formula; symmetry; case; method; remark; result
TiPd; P4/nmm; -; DFT-r2SCAN; doubtful: the average over energy may be far from the value at the Fermi level itself, and can even change the other way; density of states within about 0.2 eV of the Fermi level 0.966 states/eV per atom
W₂SnP; P4mm; -; r2SCAN+rVV10; -; "density of states within about 0.2 eV of the Fermi level 0.494 states/eV per atom; mean Fermi velocity 4.130 10⁵ m/s"
TiPdGe; P-6m2; -; DFT-PBEsol; -; "density of states within about 0.2 eV of the Fermi level 0.549 states/eV per atom; mean Fermi velocity 3.456 10⁵ m/s; shear modulus (Hill average) 65.62 GPa; Young's modulus (Hill average) 173.8 GPa; elastic constant C11 290.8 GPa; elastic constant C12 168.8 GPa"
LaAg₂Al₂; I4/mmm; pressure: 1.5 GPa; AM05; -; density of states within about 0.2 eV of the Fermi level 0.627 states/eV per atom
CoNiGeSi₃; R3m; +1.6% uniaxial deformation along [0001]; DFT-HSE06; -; "density of states within about 0.2 eV of the Fermi level 0.158 states/eV per atom; energy relative to the unstrained cell 1.956 meV/atom; uniaxial stress, positive in tension 3.160 GPa"
La₃SeS₂; P-3m1; -; DFT-PBEsol; -; "density of states within about 0.2 eV of the Fermi level 0.586 states/eV per atom; shear modulus (Hill average) 40.64 GPa; Young's modulus (Hill average) 105.2 GPa; elastic constant C11 137.6 GPa; elastic constant C12 47.08 GPa; elastic constant C13 70.65 GPa"
HfW2TiSi4; Pm; -; DFT-HSE06; -; density of states within about 0.2 eV of the Fermi level 0.148 states/eV per atom
Nb₃VP₄; P3m1; at the lattice parameters of Hf₃VP₄; DFT-HSE06; -; density of states within about 0.2 eV of the Fermi level 0.616 states/eV per atom
Rh₂As; Fm-3m; -; SCAN; -; "density of states within about 0.2 eV of the Fermi level 0.334 states/eV per atom; mean Fermi velocity 8.423 10⁵ m/s"
Nb₂Sn; Cmmm; at the lattice parameters of Hf₂Sn; AM05; -; density of states within about 0.2 eV of the Fermi level 0.721 states/eV per atom
CaInSeS; R3m; -; DFT-r2SCAN; -; "density of states within about 0.2 eV of the Fermi level 0.719 states/eV per atom; mean Fermi velocity 2.282 10⁵ m/s"
Cu₅Ga; Cmmm; (001)-plane biaxial strain: -1%; rVV10; -; density of states within about 0.2 eV of the Fermi level 0.306 states/eV per atom